Computed values

Crystal  Space group  Theory  Result
Ba<sub>2</sub>AgZn<sub>4</sub>Si<sub>3</sub>  #115  r2SCAN  ⟨q<sub>Bader</sub>⟩(Ba) 1.22 e; ⟨q<sub>Bader</sub>⟩(Ag) -0.36 e; ⟨q<sub>Bader</sub>⟩(Zn) 0.05 e; ⟨q<sub>Bader</sub>⟩(Si) -0.76 e
Sc<sub>3</sub>MgC  #221  r2SCAN  ⟨q<sub>Bader</sub>⟩(Sc) 1.33 e; ⟨q<sub>Bader</sub>⟩(Mg) -1.46 e; ⟨q<sub>Bader</sub>⟩(C) -2.53 e